Y₂Ni₃ [No. 64], (1 1 0)-oriented surface, 8.8 Å film by DFT-LDA -> density of states within about 0.2 eV of the Fermi level 0.824 states/eV per atom